Calculated properties

Q: What does B3LYP-D4/C-PCM with no outer waters give for [Ir(NO3)(H2O)5]2+ in water (octahedral, singlet, ligand bound by 1 O; ligand, in any protonation state: nitrate)?
A: The Ir–O(ligand) distance is 2.034 Å, the shortest Ir–O(water) distance is 2.060 Å and the largest Ir–O_w bond distance is 2.070 Å.

Q: What does r²SCAN + Boltzmann transport with a constant mean free path give for tetragonal PdO (relaxed using the r2SCAN functional) (remark: not checked against measurements; it has a gap, or nearly one, in some functional, so may be no metal)?
A: The Δρ_⊥/ρ_0 (orbital, averaged over three axes, Bλ = 100 T·nm) is 4.0 %, the Δρ_⊥/ρ_0 (orbital, averaged over three axes, Bλ = 1000 T·nm) is 120 %, the longitudinal orbital magnetoresistance Δρ/ρ at Bℓ = 100 T nm, averaged over three axes is 1.5 % and the longitudinal orbital magnetoresistance Δρ/ρ at Bℓ = 1000 T nm, averaged over three axes is 21 %.